DFT results

monoclinic TaSnSbO6 in C2, monoclinic | AM05 (remark: doubtful: it includes the strain energy of another functional's geometry) | alloy formation enthalpy from the C2/c parent compounds SnSb2O6 and SnTa2O6 -13.39 meV per atom